First-principles data

MgCuP2O7 (space group C2) / DFT (r2SCAN) / energy above the convex hull 22 meV/atom / atomization energy per atom 5.21 eV/atom / D_calc 3.69 g/cm^3
PtRhGe2 (space group P21/m) / DFT (r2SCAN) / C11 335 GPa / C12 127 GPa / C13 122 GPa / C22 241 GPa / C23 122 GPa / C33 242 GPa
Al2ZrSi (space group I4/mmm) / DFT (r2SCAN) (remark: metallic, and in good metals electrons carry most of the heat) / carrier thermal conductivity LσT at 300 K calculated with PBEsol 28 W/m-K / bulk/shear modulus ratio 1.51 / longitudinal wave velocity 7.17 km/s / shear wave velocity 4.25 km/s / average elastic wave velocity vm 4.71 km/s / characteristic Debye temperature Θ 549 K / theoretical minimum κL 1.3 W/m-K
TbRbTe4 (space group P4/nbm) / r2SCAN+rVV10 (remark: 4f levels left out) / calculated direct band gap 1.19 eV / calculated band gap including spin-orbit coupling 0.30 eV / calculated direct gap Eg,dir with spin-orbit coupling included 1.13 eV